According to r2SCAN+rVV10, dichlorobis(cyclopentadienyl)hafnium adsorbed on amorphous WO3 with 4.1 OH per nm² (a model of tungsten's native oxide) (1.46 nm² cell) (remark: one patch of a glass that a learned potential made) has a shortest adsorbate–surface Cl–H distance (Cl of the adsorbate, H of the surface) of 2.12 Å and a Bader charge of the adsorbate of 0.10 e.
At the PBE0-D3(BJ)//ωB97X-D3(BJ) level, the gas-phase dissociation ZnMe2(thf) → ZnMe(thf) + CH3 (thf: tetrahydrofuran) (remark: not checked against measurements) shows a dissociation energy at 0 K of 3.09 eV.
According to HSE06 + Boltzmann transport with a constant mean free path, NaCl-type LaS (cell and coordinates from the r²SCAN meta-GGA) (remark: not checked against measurements; without dispersion, so weakly bound layers or chains may lie too far apart) has a transverse orbital magnetoresistance Δρ/ρ at Bλ = 100 T nm (averaged over three axes) of 0.12 %, a transverse orbital magnetoresistance Δρ/ρ at Bλ = 1000 T nm (averaged over three axes) of 3.5 %, an orbital Δρ∥/ρ0 averaged over three axes at Bℓ = 100 T·nm of 0.089 % and an orbital Δρ∥/ρ0 averaged over three axes at Bℓ = 1000 T·nm of 1.3 %.
According to transition-state theory on r2SCAN+rVV10, the reaction Hf(NMe2)4 → Hf(NMe2)3* + NMe2* (Hf(NMe2)4 = tetrakis(dimethylamido)hafnium) at a full inhibitor layer of benzaldehyde (bound by benzaldehyde → C7H5O* + ½ H2; 2.0 per nm²) on clean (110) facet of W (1.48 nm² slab cell, gas phase at 10 Pa) (remark: not checked against measurements; from a constrained structure, not a true saddle; the inhibitors move aside, over an unknown barrier; with estimated vibrations) has a log10 of the net turnover frequency in s⁻¹ at 150 °C, neglecting competing reactions of -6.6, a log10 of the net turnover frequency in s⁻¹ at 250 °C, neglecting competing reactions of -6.7 and a log10 of the net turnover frequency in s⁻¹ at 350 °C, neglecting competing reactions of -6.7.
According to r2SCAN with semicore states, an O atom (bonded to 1 In, 2 Ga and 1 Zn at 1.94 to 2.10 Å) in a-InGaZnO (In:Ga:Zn = 1:3:2) (sample 3, generated by quenching, no defect introduced) (remark: such values missed their lab check; a learned potential made the glass) has a NQCC C_Q for ¹⁷O of -1.79 MHz.
At the r²SCAN level, N_O in amorphous In-Ga oxide (In:Ga = 3:1) (O site, originally CN = 3 with r(O–In) = 2.14, 2.19, 2.28 Å, EC − EF = 0, w.r.t. ½N₂ and ½O₂) (remark: a learned potential made the glass; not checked against measurements, and a related check on crystals missed; one site in one model) shows a charged-state formation energy (q = +1) of 4.86 eV and a charged-state formation energy (q = -1) of 4.41 eV.
According to r2SCAN+rVV10, H₂O₂ on p(2×1)-O/Mo(110), 0.5 ML O in threefold hollows (undissociated, 0.89 molecules/nm²) (remark: at best metastable, as a reacted form is lower in r2SCAN+rVV10) has a length of the shortest adsorbate-to-surface O-Mo bond of 2.37 Å, a shortest H···O hydrogen-bond distance in O-H···O, adsorbate as donor of 2.17 Å, a largest Δd(O-O) on adsorption of 0.019 Å and a largest adsorption-induced change in O-H bond length of 0.014 Å.
At the GGA-PBEsol level, the (5 -1 1) surface of RuAl [Pm-3m] (unreconstructed, vicinal to Al-ended (100), second lowest-energy edge termination in PBEsol at midway chemical potentials, whose least coordinated atom is Al with 4 neighbours, with 1 more Al atom per period than the crystal and its terraces would have) (remark: not checked against measurements) shows a surface energy per unit area (chemical potentials midway between the pure elements' limits) of 1.98 J/m².
At the rev-vdW-DF2 level, O on S's site in free-standing monolayer 1T-PtS2 (remark: such values missed their lab check) shows an E(0/-1) - E_VBM of 2.08 eV, an E_CBM - E(0/-1) of -0.32 eV and a (0/-1) charge transition level relative to the vacuum level of -4.48 eV.
At the r²SCAN level, diamond cubic Si [Fd3̄m, No. 227] shows an upper frequency limit of the phonon spectrum of 15.5 THz, an orientation-averaged slow shear wave velocity of 5.03 km/s, a directionally averaged fast transverse sound velocity of 5.58 km/s and an orientation-averaged P-wave velocity VP of 9.05 km/s.
At the r2SCAN with HSE06 band edges level, W on Al's site in YAG (Y3Al5O12) [Ia-3d] (on the 16a site with 6 O neighbours at a mean 1.92 Å) (remark: the carriers may be the host's own; a charge may not be stable) shows a lowest stable charge state of -1 e.
At the r2SCAN with HSE06 band edges level, N on O's site in tetragonal PbTiO3 [P4mm] (on the 2c site with 2 Ti neighbours at a mean 1.97 Å, in the growth that favours it most, with chemical potentials relative to the elements of -1.03 eV for N and -2.69 eV for O) (remark: not checked against measurements) shows an E_form at the VBM (q = +3) of 1.55 eV, an E_form at the VBM (q = +2) of 1.87 eV, an E_form at the VBM (q = +1) of 3.07 eV, an E_form at the VBM (q = 0) of 3.32 eV, an E_form at the VBM (q = -1) of 3.97 eV and an E_form (EF at midgap) of 2.44 eV.
At the r2SCAN+rVV10 level, SiCl3 adsorbed on hydroxylated α-Al2O3(0001), with 15.3 bridging OH per nm² (coverage 0.73 per nm², intact) (remark: a bond of the surface opens) shows a net charge of the adsorbed species by Bader partitioning of 0.03 e, a change in vacuum level on adsorption of 1.36 eV and an absolute Hirshfeld spin moment of the adsorbate of 0.91 μ_B.
According to r²SCAN, an O atom (bonded to 3 In; 3.19 Å from the defect) at interstitial H (charge -1; as a hydroxyl; nearest metals In at 2.7 Å, In at 2.8 Å, In at 2.8 Å, Ga at 2.8 Å and Ga at 2.9 Å) in reduced-density amorphous InGaZnO₄ (ρ = 4.75 g cm⁻³) (remark: such values missed their lab check; a learned potential made the glass; it may ionize in a larger cell; metals trap two of the electrons, and in HSE06 such forms are almost never as stable as charge +1; includes a lasting rearrangement of the glass) has a NQCC C_Q for ¹⁷O of 5.40 MHz and a quadrupolar asymmetry of 0.69.
According to HSE06 ΔSCF on r2SCAN geometries, an O atom (neighbours Zn at 1.94 Å (which has 4 O), In at 2.15 Å (5 O), Zn at 2.16 Å (5 O), In at 2.24 Å (5 O); 3.34 Å from the defect) at an O vacancy holding one H (charge +1; as H on metal; the missing O was bonded to 1 In and 2 Zn; nearest metals Zn at 2.0 Å, Zn at 2.2 Å, In at 2.5 Å, Zn at 3.0 Å and In at 3.1 Å) in amorphous In-Ga-Zn oxide (In:Ga:Zn = 2:1:3) (remark: not checked against measurements; a learned potential made the glass; without the cell's charged background, about 0.2 eV higher per unit of positive charge) has an O 1s core-level binding energy shift relative to the O average in the defect-free film of -0.31 eV.
According to r2SCAN+rVV10, wurtzite-type AlN with lutetium substituted on 16.7% of the cation sites ((0001) film, 0% biaxial strain, one Al₄₀Lu₈N₄₈ SQS) (remark: not checked against measurements) has a piezoelectrically stiffened longitudinal sound velocity along the c axis of 8.21 km/s.
According to PBEsol on HSE06 geometries, the Va_{Hf} defect in o-HfO₂ [Pca2₁, No. 29] (spin-1/2 center with charge -3 and roughly C1 symmetry) (remark: this charge is never the stable one; the electron may be partly the host's own) has a spin population summed over all Hf atoms of -0.01 electrons and a spin population summed over all O atoms of 1.01 electrons.
According to r²SCAN, an O atom (bonded to 2 In and 2 Zn; 3.83 Å from the defect) at interstitial H (charge +1; as a hydroxyl; nearest metals In at 2.6 Å, Zn at 2.6 Å, In at 2.7 Å, In at 2.9 Å and In at 3.0 Å) in non-crystalline In-Zn oxide of metal composition In:Zn = 1:1 (remark: not checked against measurements; a learned potential made the glass; includes a lasting rearrangement of the glass; without the cell's charged background, about 0.2 eV higher per unit of positive charge; with the core hole its sign may differ) has a ΔEB(O 1s, initial state) with respect to the pristine-film O average of 0.38 eV and a change in the atom's initial-state O 1s binding energy on introducing the defect of -0.04 eV.
At the scalar-relativistic MP2 level, the isolated neutral Ag–Tl diatomic system (lowest-lying state found, measured from the free-atom dissociation limit) (remark: not checked against measurements; lacks spin-orbit coupling, which matters here) shows an E_int at R = 1.2 Å of 136.9 eV, an E_int at R = 1.3 Å of 89.95 eV, an E_int at R = 1.4 Å of 58.46 eV, an E_int at R = 1.5 Å of 37.56 eV, an E_int at R = 1.6 Å of 23.68 eV and an E_int at R = 1.8 Å of 8.496 eV.
According to r2SCAN+rVV10 on rescaled rev-vdW-DF2 geometries, Zn in place of one Ni atom 3.3 Å below the Ni/Si-terminated NiSi(010) surface (axes b < a < c) (remark: the same calculation in rev-vdW-DF2 missed its lab check on pure metals) has an E_f(Zn_Ni) vs. solid Zn and FM bulk Ni of 2.07 eV and an energy change on moving the impurity to this site from an equivalent site 5.0 Å below the surface of -0.07 eV.
According to B2GP-PLYP-D3(BJ)//ωB97X-D3(BJ), the gas-phase dissociative ionization e⁻ + SeCl(SH) → SeCl⁺ + SH + 2 e⁻ (remark: not checked against measurements) has a 0 K thermochemical threshold energy of 11.60 eV.
At the r2SCAN+rVV10 level, the band of the antisymmetric Hf-Cl stretch of Cl bonded to Hf (one mode per cell) at the reacting site after the step N-H* + HfCl4 → N-HfCl3* + HCl on alpha-cristobalite SiO₂ (101) surface carrying 4.9 × 10¹⁴ NH₂/cm² (computational cell 1.6 nm² in area) (remark: such values missed their lab check in r2SCAN+rVV10; one of several forms of this termination; the product may have lower forms; less sure, as it couples to atoms that were held) shows a harmonic wavenumber of 316 cm^-1 and a harmonic frequency with H replaced by D of 314 cm^-1.
At the r2SCAN-D4//ωB97X-D3(BJ) level, the gas-phase DI channel e⁻ + BCl₃ → 2e⁻ + BCl₂⁺ + Cl (remark: not checked against measurements) shows a 0 K thermochemical threshold energy of 12.42 eV.
According to DFT-LDA, wurtzite AlN with Sc on 33.3% of the cation sites ((0001) film at +2% biaxial strain, one quasi-random Al32Sc16N48 cell) (remark: the same calculation in r2SCAN+rVV10 missed its lab check) has an ε∞ perpendicular to c of 5.42 and an electronic dielectric constant along [0001] of 5.79.